formula & system & theory & remark & free-surface segregation energy, ΔE$_{seg}$^FS, relative to substitutional solute in bulk Mo, with the solute where cleavage leaves it (negative = segregation favored) [eV] \\
\hline
In located at the Σ7 (321)[$\bar{1}$11] symmetrical tilt grain boundary in body-centred cubic Mo & A = 0.93 nm² per solute & DFT-r2SCAN & not checked against measurements & -1.98 \\